Calculated properties

At the DFT (r2SCAN) level, Ni3Sn4 in C2/m (Ni3Sn4 structure type (b < c < a, β = 105°), uniaxial-stress tensile loading along [100]) shows a strain energy at 1% tensile strain of 0.8 meV/atom, a strain energy at 2.5% tensile strain of 4.9 meV/atom, a strain energy at 5% tensile strain of 18.8 meV/atom, a strain energy at 7.5% tensile strain of 40.4 meV/atom, a strain energy at 10% tensile strain of 67.9 meV/atom and a strain energy at 12.5% tensile strain of 99.0 meV/atom.
At the DFT (r2SCAN) level, NbAl3 in I4/mmm (D022 structure, shear on the (001) plane in the [110] direction, remaining stresses relaxed to zero) (remark: past the first instability in r2SCAN) shows a strain energy at 21% shear strain of 221.4 meV/atom, a strain energy at 24.5% shear strain of 285.1 meV/atom and a strain energy at 28% shear strain of 348.1 meV/atom.
According to DFT (r2SCAN), RhAl in Pm-3m (under [100] uniaxial tensile stress) (remark: past the first instability in r2SCAN) has a strain energy at 57.5% tensile strain of 1114.2 meV/atom, a strain energy at 60% tensile strain of 1186.3 meV/atom and a strain energy at 62.5% tensile strain of 1257.2 meV/atom.
At the DFT (r2SCAN) level, Si in P63/mmc (hexagonal-diamond structure, in tension along [2-1-10], other stresses relaxed) shows a strain energy at 15% tensile strain of 195.3 meV/atom, a strain energy at 17.5% tensile strain of 252.3 meV/atom, a strain energy at 20% tensile strain of 312.4 meV/atom, a strain energy at 22.5% tensile strain of 374.0 meV/atom, a strain energy at 25% tensile strain of 435.6 meV/atom and a strain energy at 25.6% tensile strain of 450.5 meV/atom.